DFT results

Formula & Symmetry & Case & Theory & Remark & Result \\
\hline
CdZnSe2 & Cm & holes & r2SCAN + spin-orbit coupling & - & Seebeck coefficient at 900 K (doping 1e+18 per cm³) 672 μV/K; Seebeck coefficient at 900 K (doping 1e+19 per cm³) 475 μV/K; Seebeck coefficient at 900 K (doping 1e+20 per cm³) 284 μV/K; Seebeck coefficient at 900 K (doping 1e+21 per cm³) 126 μV/K \\
Hg₂SnSe₄ & I4̄ & p-type conduction & r2SCAN + spin-orbit coupling & The undoped crystal's own electrons and holes change the coefficient by 10 μV/K or more up to 10¹⁸ per cm³ at 600 K and up to 10¹⁹ at 900 K, and the second set's often at heavier doping and lower temperature too. Those values, of which some even have their sign reversed, hang on the gap, and on giving electrons and holes the same relaxation time. r2SCAN usually makes a gap too narrow. HSE06 gives these bands a gap of 0.91 eV & highest power factor over relaxation time (300 K) 8.4 ×10¹⁰ W/(m K² s); highest power factor over relaxation time (600 K) 30 ×10¹⁰ W/(m K² s); highest power factor over relaxation time (900 K) 53 ×10¹⁰ W/(m K² s) \\
Rb₂Ni₃S₄ & Fmmm & at 300 K & r2SCAN & - & cubic forces at classical thermal displacements percent of harmonic 21; four phonon percent of heat carrying phonons scattering 16; tunnelling percent of conductivity 3 \\
TiAl3 & I4/mmm & - & r2SCAN & - & rms displacement along one axis at 298 K (Ti) 0.060 Å; rms displacement along one axis at 298 K (Al) 0.073 Å \\
CoInGaO₄ & Imma & at 300 K & r2SCAN+U & - & lattice thermal conductivity 22 W/(m K); isotopically pure lattice thermal conductivity 22 W/(m K); lattice thermal conductivity in 100 nm grains 9.0 W/(m K); lattice thermal diffusivity 7.7 mm²/s; isochoric heat capacity 2.84 MJ/(m³ K); heat capacity weighted anharmonic linewidth percent of frequency 1.4 \\
cuspidine-type Gd₄Ga₂O₉ & - & - & r2SCAN & without LO-TO splitting & highest zone-center phonon frequency 794 cm-1 \\
Ir₃Cu & R3̄m & - & r2SCAN & - & nearest neighbours (Ir–Cu) 2.63 Å; nearest neighbours (Ir–Ir) 2.70 Å \\
CaMg₅P₄ & P3̄m1 & at 600 K & r2SCAN & - & lattice thermal conductivity within one 100 nm grain (a) 1.4 W/(m K); lattice thermal conductivity within one 100 nm grain (b) 1.4 W/(m K); lattice thermal conductivity within one 100 nm grain (c) 1.4 W/(m K) \\
Rb₂CaH₄ & I4/mmm & - & r2SCAN & - & band edge's slope at 300 K (conduction edge at a fixed lattice) -0.19 meV/K; band edge's zero point shift (conduction edge at a fixed lattice) -249 meV; band edge's shift at 300 K (conduction edge at a fixed lattice) -279 meV \\
Zn₂B₂O₅ & P1̄ & - & r2SCAN & - & electronic permittivity 3.23; ionic permittivity 8.06; refractive index 1.80; birefringence 0.094; reflectance below the gap 0.081; electronic polarisability 8.83 Å³ per formula unit \\
Sr3Ir4Ga4 & I-43m & - & r2SCAN & without LO-TO splitting & highest zone-center phonon frequency 268 cm-1 \\
ordered Sn₀.₈Ge₀.₂Te₀.₈Se₀.₂ & R3m & - & r2SCAN+rVV10 and r2SCAN & signs depend on the cell's orientation & piezoelectric stress coefficient (e15) -10.7 C/m²; piezoelectric stress coefficient (e22) 2.02 C/m²; piezoelectric stress coefficient (e31) -0.73 C/m²; piezoelectric stress coefficient (e33) -3.73 C/m² \\
copper aluminum ditelluride & Pm & - & r2SCAN+rVV10 and r2SCAN & - & elastic constant (C44) 7.4 GPa; elastic constant (C55) 12.3 GPa; elastic constant (C66) 0.8 GPa; elastic constant (C15) 4.2 GPa; elastic constant (C25) 1.6 GPa; elastic constant (C35) -0.5 GPa \\
BaPt₂P₃ & P2₁/c & - & r2SCAN & without LO-TO splitting & highest zone-center phonon frequency 493 cm-1 \\
tin(II) oxide carbodiimide & Pccn & - & r2SCAN + spin-orbit coupling & - & undoped carriers of each sign (900 K) 4e+15 per cm³ \\
SrAs2O6 & P-31m & - & r2SCAN & - & highest polar longitudinal frequency 779 cm-1 \\